Computed values

elementary step H2O2* → OOH* + H* on Ir(111) precovered with 1.9 cyclopentadienyl groups per nm², cell cross-section 1.61 nm^2 / harmonic transition-state theory on r²SCAN+rVV10//rev-vdW-DF2 (remark: the same calculation in rev-vdW-DF2 missed its lab check on clean surfaces' barriers; the layer has a lower arrangement that the search missed; any barrier to entering the layer is left out) / decadic logarithm of the reactive sticking coefficient at 300 °C in the absence of blocking by the layer 0.0
H interstitial in amorphous In-Sn-Zn-O (In:Sn:Zn = 3:1:2), sample mean, E_F at the conduction-band edge, referenced to ½H2 / HSE06 (relaxed in HSE06) (remark: a learned potential made the glass; not checked against measurements) / min. E_f over sites (charge state +1) -1.30 eV / most-stable-site formation energy (charge -1, only hydridic H counted at -1) 1.06 eV
hydroxylated monoclinic ZrO2(-111), with 4.5 bridging OH per nm², Si atom (bonded to O and 3 C) of intact adsorbed SiMe3(OMe), coverage 0.75 per nm² / HSE06 ΔSCF on r²SCAN+rVV10 geometries (remark: not checked against measurements; a bond of the surface opens) / core-level Si 2p3/2 binding-energy shift (relative to Si bonded to O and 3 C in gaseous SiMe3(OMe)) -0.14 eV
amorphous In-Zn oxide (In:Zn = 1:1), O atom (bonded to 2 In and 2 Zn; 2.97 Å from the defect) at an O vacancy (charge 0; the missing O was bonded to 1 In and 2 Zn; nearest metals In at 1.2 Å, Zn at 1.8 Å, Zn at 1.8 Å, In at 3.4 Å and Zn at 3.5 Å) / LAK on r²SCAN geometries (remark: such values missed their lab check; a learned potential made the glass; the sign means little, as η is near 1) / oxygen-17 quadrupolar coupling C_Q -1.89 MHz
zinc-blende GaP [F-43m], Pd on Ga's site, with the pure elements as reservoirs / HSE06 hybrid DFT (remark: a hybrid suits this metal reservoir poorly; not checked against measurements) / defect formation energy at the valence band maximum (q = -3) 6.46 eV
beta-silicon nitride [P6_3/m, no. 176], Bi substituting for Si, charge 0, spin 1/2, about Cs symmetry, nucleus: Si with 4 N at 1.71 to 1.73 Å, 4.22 Å from the atom with the most spin, mean of 2 alike / PBEsol on HSE06 geometries (remark: this charge is never the stable one; the isotropic part lacks core polarization) / ²⁹Si a_iso -7.44 MHz / ²⁹Si anisotropic hyperfine parameter b (with A∥ = a + 2b) -0.47 MHz
cubic magnesium oxide [Fm-3m, no. 225], defect pair of B substituting for Mg and B substituting for Mg, charge +1, spin 1/2, about C2 symmetry, nucleus: O with 1 B at 1.43 Å and 4 Mg at 2.01 to 2.41 Å, 1.43 Å from the atom with the most spin, mean of 2 alike / r²SCAN on HSE06 geometries (remark: this charge is never the stable one) / C_Q(¹⁷O) -4.66 MHz / N↑ − N↓ in the atom's Voronoi cell 0.065 electrons
acetylacetone (enol) adsorbed on fluorinated bixbyite Y2O3(111), with 9.3 F per nm², not dissociated, surface concentration 0.52E14 cm-2 / r²SCAN+rVV10 (remark: not checked against measurements; one of several forms of this termination; at best metastable, as a reacted form is lower in r2SCAN+rVV10) / ΔE_ads (negative means binding) -1.31 eV
2H-MoS2 [P63/mmc], N on S's site next to Ti on Mo's site, 2H polytype, at the measured lattice, charge -1, Cs symmetry, local vibrational mode: the 2nd highest of 5, mainly a stretch of Ti-N / r2SCAN meta-GGA / kinetic energy distribution (KED) fraction for the N atom in the defect 0.82 / fractional contribution to the mode kinetic energy from a Ti neighbour 1.96 Å away from the N of the defect 0.12 / vibration angle of the defect's N atom with respect to the c-axis 56 deg
product complex of the gas-phase protolysis Ir(cod)Cp + CH3OH → Ir(CH3O)(cod) + CpH, singlet; cod: 1,5-cyclooctadiene / r²SCAN-D4//ωB97X-D3(BJ) (remark: not checked against measurements) / enthalpy at 298 K with respect to the infinitely separated reactants 53.7 kJ/mol
4H-silicon carbide [P6_3mc, no. 186], Au substituting for Si, 4H polytype, charge -2, spin 1/2, on the hexagonal site of Si, about Cs symmetry, nucleus: Si with 4 C at 1.80 to 1.90 Å, 3.12 Å from the atom with the most spin, mean of 2 alike / DD-PBE0 on HSE06 geometries (remark: the isotropic part lacks core polarization) / ²⁹Si a_iso -10.1 MHz / ²⁹Si anisotropic hyperfine parameter b (with A∥ = a + 2b) -0.76 MHz
Ge–Te bond oxidation in GeH2(OH)-TeGeH3 (GeTe cluster model) by aqueous Br2, pathway other than the lowest located, oxidation via two or more elementary steps, 3 additional waters treated explicitly, 1 molar etchant / LC-ωPBE-D3(BJ)/SMD//B3LYP-D4 (remark: this method missed its lab check; rough, as a constrained structure stands in for a saddle) / Δ‡G at 25 °C (greatest increase from the reactants or any preceding local minimum) 24.0 kJ/mol
subsurface nitrogen occupying an interstitial position in Nb(110), N in its lowest-energy position at 2.15–4.3 Å depth, 1.6 atoms nm⁻² / rev-vdW-DF2 / largest shift in a host atom's position 0.48 angstrom / energy cost of distorting the host lattice 0.94 eV
galena (lead sulfide) [Fm-3m, no. 225], Si interstitial, each chemical potential set to the energy per atom of the pure element / rev-vdW-DF2 with HSE06 band edges (remark: a lower state may be missing; not checked against measurements) / formation energy with the Fermi level at midgap 1.64 eV / q minimizing the formation energy E_f(q) at E_F = E_g/2 above the VBM 4 e
α-cristobalite SiO2(101) with 4.9 single silanols per nm², band of the O-H stretch of hydrogen-bonded OH bonded to Si (one mode per cell) at the reacting site after the step O-SiMe3* + ZrCl4 → O-ZrCl3* + SiMe3Cl (earlier: SiMe3(NMe2) binds at O-H and loses NMe2 as HNMe2), 1.6 nm² cell / r²SCAN+rVV10 (remark: not checked against measurements; the product may have lower forms) / infrared intensity per cell for polarization perpendicular to the surface 120 km/mol
added Ru atom in a-La2Hf2O7, 0 charge state, average over supercells / DD-PBE0 on r²SCAN geometries (remark: not checked against measurements; a learned potential made the glass) / E_m (10 Å, from lowest-energy site) 2.56 eV